First-principles data

When gaseous In(tBu)3⁻ (doublet, anion of: tris(tert-butyl)indium) is calculated with ωB97X-D3(BJ), the Hirshfeld charge on the In atom is 0.21 e, the Hirshfeld charge on each tert-butyl ligand is -0.40 e, the Hirshfeld spin population on the In atom is 0.64 and the Hirshfeld spin population on each tert-butyl ligand is 0.12. When gaseous InBr2⁻ (singlet, anion of: indium dibromide) is calculated with ωB97X-D3(BJ), the Hirshfeld charge on the In atom is 0.01 e and the Hirshfeld charge on each Br atom is -0.51 e. When gaseous InCl2(OPh)⁺ (doublet, cation of: dichloro(phenoxo)indium) is calculated with ωB97X-D3(BJ), the Hirshfeld charge on the In atom is 0.82 e, the least positive Hirshfeld charge on one Cl atom is -0.14 e, the most positive Hirshfeld charge on one Cl atom is -0.12 e, the Hirshfeld charge on the phenoxo ligand is 0.45 e, the Hirshfeld spin population on the In atom is 0.01 and the Hirshfeld spin population on each Cl atom is 0.00. We ran ωB97X-D3(BJ) on gaseous InCl(NH3) (name: amminechloroindium) and found that its Hirshfeld charge on the In atom is 0.27 e, its Hirshfeld charge on the Cl atom is -0.40 e and its Hirshfeld charge on the ammine ligand is 0.13 e. When gaseous InMe(OSiMe3)⁺ (singlet, cation of: methyl(trimethylsiloxo)indium) is calculated with ωB97X-D3(BJ), the Hirshfeld charge on the In atom is 0.94 e, the Hirshfeld charge on the methyl ligand is 0.06 e and the Hirshfeld charge on the trimethylsiloxo ligand is -0.01 e. When gaseous In(OH)⁺ (doublet, cation of: hydroxoindium) is calculated with ωB97X-D3(BJ), the Hirshfeld charge on the In atom is 1.04 e, the Hirshfeld charge on the hydroxo ligand is -0.05 e, the Hirshfeld spin population on the In atom is 0.59 and the Hirshfeld spin population on the hydroxo ligand is 0.41. We ran ωB97X-D3(BJ) on gaseous InMe3(PMe3)⁺ (doublet, cation of: trimethyl(trimethylphosphine)indium) and found that its Hirshfeld charge on the In atom is 0.53 e, its least positive Hirshfeld charge on one methyl ligand is -0.11 e, its most positive Hirshfeld charge on one methyl ligand is 0.18 e, its Hirshfeld charge on the trimethylphosphine ligand is 0.50 e, its Hirshfeld spin population on the In atom is 0.12 and its lowest Hirshfeld spin population on one methyl ligand is 0.03. When gaseous InMe(OEt) (name: ethoxo(methyl)indium) is calculated with ωB97X-D3(BJ), the Hirshfeld charge on the In atom is 0.44 e, the Hirshfeld charge on the methyl ligand is -0.13 e, the Hirshfeld charge on the ethoxo ligand is -0.32 e, the Hirshfeld spin population on the In atom is 0.65, the Hirshfeld spin population on the methyl ligand is 0.23 and the Hirshfeld spin population on the ethoxo ligand is 0.13. We ran ωB97X-D3(BJ) on gaseous InMe2(NEtMe) (name: (ethylmethylamido)dimethylindium) and found that its Hirshfeld charge on the In atom is 0.59 e, its Hirshfeld charge on each methyl ligand is -0.18 e and its Hirshfeld charge on the ethylmethylamido ligand is -0.24 e. We ran ωB97X-D3(BJ) on gaseous InMe(NEt2)⁺ (singlet, cation of: (diethylamido)(methyl)indium) and found that its Hirshfeld charge on the In atom is 0.81 e, its Hirshfeld charge on the methyl ligand is 0.03 e and its Hirshfeld charge on the diethylamido ligand is 0.16 e. When gaseous InBr3(OMe2)⁺ (doublet, cation of: tribromo(dimethyl ether)indium) is calculated with ωB97X-D3(BJ), the Hirshfeld charge on the In atom is 0.60 e, the least positive Hirshfeld charge on one Br atom is -0.07 e, the most positive Hirshfeld charge on one Br atom is 0.07 e, the Hirshfeld charge on the dimethyl ether ligand is 0.34 e, the Hirshfeld spin population on the In atom is 0.01 and the lowest Hirshfeld spin population on one Br atom is 0.00. We ran ωB97X-D3(BJ) on gaseous InCl3(PMe3)⁺ (doublet, in loosely held pieces, cation of: trichloro(trimethylphosphine)indium) and found that its Hirshfeld charge on the In atom is 0.70 e, its least positive Hirshfeld charge on one Cl atom is -0.19 e, its most positive Hirshfeld charge on one Cl atom is -0.15 e, its Hirshfeld spin population on the In atom is 0.01, its lowest Hirshfeld spin population on one Cl atom is 0.00 and its highest Hirshfeld spin population on one Cl atom is 0.04. We ran ωB97X-D3(BJ) on gaseous InMe(OMe)⁻ (singlet, anion of: methoxo(methyl)indium) and found that its Hirshfeld charge on the In atom is -0.06 e, its Hirshfeld charge on the methyl ligand is -0.41 e and its Hirshfeld charge on the methoxo ligand is -0.53 e. We ran ωB97X-D3(BJ) on gaseous InH(OH2)⁻ (doublet, in loosely held pieces, anion of: aquahydridoindium) and found that its Hirshfeld charge on the In atom is -0.56 e and its Hirshfeld spin population on the In atom is 0.90. We ran ωB97X-D3(BJ) on gaseous In(CF3)3⁻ (doublet, anion of: tris(trifluoromethyl)indium) and found that its Hirshfeld charge on the In atom is 0.19 e, its Hirshfeld charge on each trifluoromethyl ligand is -0.40 e, its Hirshfeld spin population on the In atom is 0.74 and its Hirshfeld spin population on each trifluoromethyl ligand is 0.09. We ran ωB97X-D3(BJ) on gaseous InMe2(NC4H8) (name: dimethyl(pyrrolidino)indium) and found that its Hirshfeld charge on the In atom is 0.59 e, its Hirshfeld charge on each methyl ligand is -0.17 e and its Hirshfeld charge on the pyrrolidino ligand is -0.25 e. We ran ωB97X-D3(BJ) on gaseous InMe(nBu) (name: butyl(methyl)indium) and found that its Hirshfeld charge on the In atom is 0.32 e, its Hirshfeld charge on the methyl ligand is -0.20 e, its Hirshfeld charge on the butyl ligand is -0.13 e, its Hirshfeld spin population on the In atom is 0.70, its Hirshfeld spin population on the methyl ligand is 0.13 and its Hirshfeld spin population on the butyl ligand is 0.17. When gaseous InH2(OH)⁻ (doublet, anion of: dihydrido(hydroxo)indium) is calculated with ωB97X-D3(BJ), the Hirshfeld charge on the In atom is -0.09 e, the least positive Hirshfeld charge on one lone H on the central In is -0.24 e, the most positive Hirshfeld charge on one lone H on the central In is -0.22 e, the Hirshfeld charge on the hydroxo ligand is -0.45 e, the Hirshfeld spin population on the In atom is 0.78 and the lowest Hirshfeld spin population on one lone H on the central In is 0.07. We ran ωB97X-D3(BJ) on gaseous InCl(NMe2)2⁺ (doublet, cation of: chlorobis(dimethylamido)indium) and found that its Hirshfeld charge on the In atom is 0.76 e, its Hirshfeld charge on the Cl atom is -0.17 e, its least positive Hirshfeld charge on one dimethylamido ligand is -0.02 e, its most positive Hirshfeld charge on one dimethylamido ligand is 0.43 e, its Hirshfeld spin population on the In atom is 0.02 and its Hirshfeld spin population on the Cl atom is 0.00. We ran ωB97X-D3(BJ) on gaseous InMe2(nPr) (name: dimethyl(propyl)indium) and found that its Hirshfeld charge on the In atom is 0.57 e, its Hirshfeld charge on each methyl ligand is -0.20 e and its Hirshfeld charge on the propyl ligand is -0.17 e. When gaseous InMeBr2⁺ (doublet, cation of: dibromo(methyl)indium) is calculated with ωB97X-D3(BJ), the Hirshfeld charge on the In atom is 0.76 e, the Hirshfeld charge on the methyl ligand is 0.07 e, the Hirshfeld charge on each Br atom is 0.09 e, the Hirshfeld spin population on the In atom is 0.01, the Hirshfeld spin population on the methyl ligand is -0.01 and the Hirshfeld spin population on each Br atom is 0.50. We ran ωB97X-D3(BJ) on gaseous InH3(OMe2)⁻ (doublet, in loosely held pieces, anion of: (dimethyl ether)trihydridoindium) and found that its Hirshfeld charge on the In atom is -0.23 e and its Hirshfeld spin population on the In atom is 0.82. We ran ωB97X-D3(BJ) on gaseous In(CF3)⁺ (doublet, cation of: (trifluoromethyl)indium) and found that its Hirshfeld charge on the In atom is 0.83 e, its Hirshfeld charge on the trifluoromethyl ligand is 0.17 e, its Hirshfeld spin population on the In atom is 0.19 and its Hirshfeld spin population on the trifluoromethyl ligand is 0.81. When gaseous In(acac)3 (name: tris(acetylacetonato)indium) is calculated with ωB97X-D3(BJ), the Hirshfeld charge on the In atom is 0.67 e and the Hirshfeld charge on each acetylacetonato ligand is -0.23 e.